Simulation summary

Q: What does DD-r2SCAN give for Re on Al's site in wurtzite AlN (P63mc) (net spin 5 μB at charge -1 and 4 μB at charge -2, in a metastable form at charge -2) (remark: such values missed their lab check)?
A: The vertical emission energy for radiative electron capture at charge state -1 is 0.10 eV, the E_abs for electron photoemission to the conduction band from q = -2 (vertical) is 1.77 eV, the vertical emission energy for radiative capture of a hole by the defect in charge state -2 is 4.88 eV and the vertical photoionization energy for hole emission from charge state -1 is 6.55 eV.

Task: estimate the DD-r2SCAN result for a W-on-Al substitution in corundum (Al2O3) (net spin 3 μB at charge 0 and 2 μB at charge -1) (remark: a lower state was found; such values missed their lab check).
Answer: vertical emission energy for radiative electron capture at charge state 0 0.56 eV, E_abs for electron photoemission to the conduction band from q = -1 (vertical) 3.25 eV, vertical emission energy for radiative capture of a hole by the defect in charge state -1 6.90 eV and vertical photoionization energy for hole emission from charge state 0 9.59 eV

Task: estimate the DFT-r2SCAN result for interstitial W in monoclinic HfO2 (net spin 1 μB at charge +1 and 0 μB at charge 0) (remark: the spin is unsure; such energies were too low in their lab check).
Answer: vertical emission energy for radiative electron capture at charge state +1 0.18 eV and E_abs for electron photoemission to the conduction band from q = 0 (vertical) 1.80 eV

Q: What does DD-r2SCAN give for a Be-on-Si substitution in 3C-SiC (net spin 2 μB at charge 0 and 1 μB at charge -1) (remark: the spin is unsure; such values missed their lab check)?
A: The vertical emission energy for radiative electron capture at charge state 0 is 1.45 eV and the vertical photoionization energy for hole emission from charge state 0 is 1.15 eV.